Simulation summary

p(2×1)-O/Mo(110) (0.5 ML, threefold hollow), surface O atom (bonded to 3 Mo, and to In of the adsorbate; 0.1 Å above the adsorbate-free surface's top heavy atom; one of 2 alike) beside the adsorbed product of the step InMe3 → InMe2* + Me*, surface coverage 0.89 nm⁻² | RPBE ΔSCF on r2SCAN+rVV10 geometries (remark: its lab check passed, but had no case like this; the product may have lower forms) | O 1s BE (vs. E_F, one-point calibration to experiment) 530.58 eV
(NH2 + H)/Si(100)-(2×1) (one pair per dimer, all NH2 on one side of the row), O atom (bonded to 2 Si of the surface; O-surface Si 1.65 to 1.67 Å) of reacted RuO4 (split into ORu (on Si) and 3 × O (on Si)), surface coverage 0.85 nm⁻² | r2SCAN ΔSCF on r2SCAN+rVV10 geometries (remark: its lab check passed, but had no case like this; other products may be lower) | O 1s BE (vs. E_vac of the adsorbate-free surface, one-point calibration to experiment) 535.42 eV
bare Rh(111), O atom (bonded to 3 Rh of the surface) of the adsorbed product of the step OMe* → O* + CH3* (earlier: OMe is adsorbed alone), coverage 1.01 per nm² | r2SCAN ΔSCF on r2SCAN+rVV10 geometries (remark: the product may have lower forms) | O 1s BE (vs. E_F, one-point calibration to experiment) 529.75 eV
hydroxylated (0001) surface of α-Al2O3 with a bridging OH density of 15.3 nm⁻², O atom (in C2H6AlO; bonded to C and Al; accepting an H bond from O) of the adsorbed product of the step O-AlMe2* + H2O2 → O-AlMe(OMe)* + H2O (earlier: AlMe3 monomer binds at O-H and loses Me as CH4), surface coverage 0.73 nm⁻² | PBEsol ΔSCF on r2SCAN+rVV10 geometries (remark: its lab check passed, but had no case like this; the product may have lower forms) | O 1s BE (vs. E_vac of the adsorbate-free surface, one-point calibration to experiment) 535.57 eV | O 1s binding energy shift relative to the substrate peak 1.23 eV
hydroxylated (010) face of beta-Ga2O3 bearing 5.8 terminal and 5.8 bridging OH groups per square nanometer, surface O atom (bonded to 2 Ga, and to Ga of the adsorbate; 1.8 Å below the adsorbate-free surface's top heavy atom) beside the adsorbed product of the step O-GaMe2* + N2O → O-GaMe(OMe)* + N2 (earlier: GaMe3 binds at O-H and loses Me as CH4), surface coverage 0.73 nm⁻² | HSE06 ΔSCF on r2SCAN+rVV10 geometries (remark: its lab check passed, but had no case like this; the product may have lower forms) | O 1s BE (vs. E_vac of the adsorbate-free surface, one-point calibration to experiment) 536.24 eV | O 1s binding energy shift relative to the substrate peak 0.49 eV
hydroxylated wurtzite ZnO(0001) surface with 5.6 OH per nm² in bridge sites, surface O atom (bonded to H and Zn, and to In of the adsorbate; 0.6 Å above the adsorbate-free surface's top heavy atom) beside the adsorbed product of the step O-H* + InCp → O-In* + CpH, surface coverage 0.92 nm⁻² | HSE06 ΔSCF on r2SCAN+rVV10 geometries (remark: its lab check passed, but had no case like this; the slab has an unscreened polarization field; the slab's own field lowers the top's lines by roughly 0.2 eV against the substrate's; the product may have lower forms) | O 1s BE (vs. E_vac of the adsorbate-free surface, one-point calibration to experiment) 534.39 eV | O 1s binding energy shift relative to the substrate peak 1.28 eV
bare (0001)-oriented slab of hexagonal La2O3, surface O atom (bonded to 3 La, and to Hf of the adsorbate; 0.4 Å above the adsorbate-free surface's top heavy atom) beside intact adsorbed HfCl4, surface coverage 0.83 nm⁻² | HSE06 ΔSCF on r2SCAN+rVV10 geometries (remark: its lab check passed, but had no case like this; a little less sure, as it converged slowly) | O 1s BE (vs. E_vac of the adsorbate-free surface, one-point calibration to experiment) 535.15 eV
0.25 ML O(fcc)/Ir(111)-(2×2), surface O atom (bonded to Ir, and to C and Ir of the adsorbate; 0.8 Å above the adsorbate-free surface's top heavy atom) beside intact adsorbed (1,3-cyclohexadiene)(methylcyclopentadienyl)iridium, surface coverage 0.98 nm⁻² | RPBE ΔSCF on r2SCAN+rVV10 geometries (remark: its lab check passed, but had no case like this; partly dissociated, with a bond stretched by over 18%; a bond of the surface opens) | O 1s BE (vs. E_F, one-point calibration to experiment) 530.71 eV
HfO2(001) (monoclinic, hydroxylated, bridging OH at 7.6 nm⁻²), O atom (in CHO2; bonded to C, and to Hf of the surface) of reacted HCOOH (split into CHO2 (on Hf) and H (on O)), surface coverage 0.95 nm⁻² | r2SCAN ΔSCF on r2SCAN+rVV10 geometries (remark: its lab check passed, but had no case like this; other products may be lower) | O 1s BE (vs. E_vac of the adsorbate-free surface, one-point calibration to experiment) 537.07 eV | O 1s binding energy shift relative to the substrate peak 1.77 eV | initial-state contribution to the O 1s core-level shift relative to the substrate peak 0.54 eV | final-state contribution to the O 1s core-level shift relative to the substrate peak 1.23 eV
α-cristobalite SiO2 (101) with silanol number α_OH = 4.9 nm⁻² (single silanols), O atom (in HORu; bonded to H and Ru; accepting an H bond from O) of the adsorbed product of the step O-Ru(C5H5)* + H2O + H2O → O-Ru(OH)* + CpH + H2O (earlier: RuCp2 binds at O-H and loses Cp as CpH), surface coverage 0.61 nm⁻² | PBEsol ΔSCF on r2SCAN+rVV10 geometries (remark: its lab check passed, but had no case like this; the product may have lower forms) | O 1s BE (vs. E_vac of the adsorbate-free surface, one-point calibration to experiment) 537.09 eV | O 1s binding energy shift relative to the substrate peak -0.85 eV
clean (101)-oriented anatase-type TiO2 surface, O atom (bonded to Mo) of intact adsorbed MoOCl4, surface coverage 0.86 nm⁻² | PBEsol ΔSCF on r2SCAN+rVV10 geometries (remark: its lab check passed, but had no case like this; partly dissociated, with a bond stretched by over 18%; at best metastable, as a reacted form is lower) | O 1s BE (vs. E_vac of the adsorbate-free surface, one-point calibration to experiment) 537.12 eV | O 1s binding energy shift relative to the substrate peak 1.45 eV
amorphous Si2N2O with 1.7 NH2, 3.4 OH and 3.4 NH per nm², O atom (bonded to Si of the surface) of reacted O2 (split into O (on N) and O (on Si)), coverage 0.85 per nm² | PBEsol ΔSCF on r2SCAN+rVV10 geometries (remark: its lab check passed, but had no case like this; one small patch, and a learned potential made the glass; the surface is metastable, as it has a lower form; other products may be lower; less sure, as electrons probably drifted into a level that the hole pulls down) | O 1s BE (vs. E_vac of the adsorbate-free surface, one-point calibration to experiment) 534.61 eV | O 1s binding energy shift relative to the substrate peak -1.74 eV
AlN(10-10) with one OH on each surface Al atom and one H on each surface N atom, surface O atom (bonded to H and Al, and to Al of the adsorbate; donating an H bond to O; level with the adsorbate-free surface's top heavy atom) beside intact adsorbed AlMe3, surface coverage 1.08 nm⁻² | HSE06 ΔSCF on r2SCAN+rVV10 geometries (remark: its lab check passed, but had no case like this; the surface is metastable, as it has a lower form) | O 1s BE (vs. E_vac of the adsorbate-free surface, one-point calibration to experiment) 536.90 eV
bare (110) face of In0.5Ga0.5As, O atom (in O2; bonded to O, and to Ga of the surface) of reacted O3 (split into O2 (on As and Ga) and O (on As and Ga)), surface coverage 0.69 nm⁻² | HSE06 ΔSCF on r2SCAN+rVV10 geometries (remark: its lab check passed, but had no case like this; the alloy is an ordered stand-in; other products may be lower; less sure, as electrons probably drifted into a level that the hole pulls down) | O 1s BE (vs. E_vac of the adsorbate-free surface, one-point calibration to experiment) 536.02 eV
fluorinated (111) face of bixbyite-structured Y2O3 carrying 3.1 bridging fluorine atoms per square nanometer, surface O atom (bonded to H and 3 Y; 0.7 Å below the adsorbate-free surface's top heavy atom) beside reacted hexafluoroacetylacetone (enol) (split into C5HF6O2 (on Y) and H (on O)), surface coverage 0.52 nm⁻² | HSE06 ΔSCF on r2SCAN+rVV10 geometries (remark: its lab check passed, but had no case like this; other products may be lower) | O 1s BE (vs. E_vac of the adsorbate-free surface, one-point calibration to experiment) 536.50 eV | O 1s binding energy shift relative to the substrate peak 2.58 eV
OH-terminated amorphous InGaZnO4 (6.9 OH nm⁻²), surface O atom (bonded to 2 Ga and In, and to In of the adsorbate; 2.7 Å below the adsorbate-free surface's top heavy atom) beside the adsorbed product of the step O-InCl2* + H2O → O-InCl(OH)* + HCl (earlier: InCl3 monomer binds at O-H and loses Cl as HCl), surface coverage 0.86 nm⁻² | HSE06 ΔSCF on r2SCAN+rVV10 geometries (remark: its lab check passed, but had no case like this; one small patch, and a learned potential made the glass; the surface is metastable, as it has a lower form; the product may have lower forms) | O 1s BE (vs. E_vac of the adsorbate-free surface, one-point calibration to experiment) 535.25 eV | O 1s binding energy shift relative to the substrate peak 0.71 eV
OH-terminated amorphous Ta2O5 (4.7 OH nm⁻²), surface O atom (bonded to 2 Ta, and to Mo of the adsorbate; 2.9 Å below the adsorbate-free surface's top heavy atom) beside intact adsorbed MoO2Cl2, surface coverage 0.79 nm⁻² | r2SCAN ΔSCF on r2SCAN+rVV10 geometries (remark: its lab check passed, but had no case like this; one small patch, and a learned potential made the glass; the surface is metastable, as it has a lower form) | O 1s BE (vs. E_vac of the adsorbate-free surface, one-point calibration to experiment) 535.42 eV | O 1s binding energy shift relative to the substrate peak 0.18 eV | initial-state contribution to the O 1s core-level shift relative to the substrate peak 0.24 eV | final-state contribution to the O 1s core-level shift relative to the substrate peak -0.06 eV
hydroxylated monoclinic ZrO2(-111), with 4.5 bridging OH per nm², surface O atom (bonded to 3 Zr, and to Mo of the adsorbate; 0.7 Å below the adsorbate-free surface's top heavy atom) beside intact adsorbed MoOCl4, coverage 0.75 per nm² | r2SCAN ΔSCF on r2SCAN+rVV10 geometries (remark: its lab check passed, but had no case like this; a bond of the surface opens) | O 1s BE (vs. E_vac of the adsorbate-free surface, one-point calibration to experiment) 535.05 eV | O 1s binding energy shift relative to the substrate peak 0.39 eV | initial-state contribution to the O 1s core-level shift relative to the substrate peak 0.69 eV | final-state contribution to the O 1s core-level shift relative to the substrate peak -0.30 eV
bare diamond(100), with symmetric dimers (2×1), O atom (in C5H7O2; bonded to C, and to C of the surface) of reacted acetylacetone (enol) (split into C5H7O2 (on C) and H (on C)), coverage 0.99 per nm² | HSE06 ΔSCF on r2SCAN+rVV10 geometries (remark: other products may be lower) | O 1s BE (vs. E_vac of the adsorbate-free surface, one-point calibration to experiment) 537.92 eV
bare (110) face of InP, O atom (bonded to P of the surface) of reacted N2O (split into N2 (with no bond to the surface) and O (on P)), surface coverage 0.68 nm⁻² | r2SCAN ΔSCF on r2SCAN+rVV10 geometries (remark: its lab check passed, but had no case like this; other products may be lower) | O 1s BE (vs. E_vac of the adsorbate-free surface, one-point calibration to experiment) 534.07 eV
Si0.5Ge0.5(100), with OH on each dimer's Si and H on its Ge, on alternate sides of the row, surface O atom (bonded to H and Si, and to B of the adsorbate; level with the adsorbate-free surface's top heavy atom) beside intact adsorbed BCl3, coverage 0.82 per nm² | PBEsol ΔSCF on r2SCAN+rVV10 geometries (remark: its lab check passed, but had no case like this; one random arrangement of the alloy) | O 1s BE (vs. E_vac of the adsorbate-free surface, one-point calibration to experiment) 538.61 eV
p(2×1)-O/W(110) (0.5 ML, threefold hollow), surface O atom (bonded to 3 W, and to Ti of the adsorbate; 0.3 Å above the adsorbate-free surface's top heavy atom; one of 2 alike) beside the adsorbed product of the step TiCl4 → TiCl3* + Cl*, surface coverage 0.88 nm⁻² | r2SCAN ΔSCF on r2SCAN+rVV10 geometries (remark: its lab check passed, but had no case like this; the product may have lower forms) | O 1s BE (vs. E_F, one-point calibration to experiment) 531.16 eV
amorphous HfO2 sandwiched between Ti3AlC(001) electrodes, O atom (bonded to 1 Ti at 2.01 Å and 2 Hf at 2.02 to 2.16 Å; 2.8 Å from the defect's centre; 2.2 Å into the amorphous HfO2 from the electrode's outer plane) at C on O's site (0.4 Å outside the electrode's outer plane) in a stack | LAK ΔSCF on r2SCAN geometries (remark: atoms' shifts narrowly missed their lab check; one small model of the interface; includes a wider rearrangement of the stack; atoms move off their sites; the stack's own moments are left out; the oxide's binding energies are probably too high) | O 1s core-electron binding energy (CEBE) from the Fermi level, with one-line calibration to experiment 530.80 eV
bare (001) surface of C54-TiSi2, O atom (bonded to 2 Si and Ti of the surface) of reacted W(CO)6 (split into C6O5W (on Si and Ti) and O (on Si and Ti)), surface coverage 0.64 nm⁻² | PBEsol ΔSCF on r2SCAN+rVV10 geometries (remark: its lab check passed, but had no case like this; the thin slab distorts; the surface is metastable, as it has a lower form; other products may be lower) | O 1s BE (vs. E_F, one-point calibration to experiment) 531.41 eV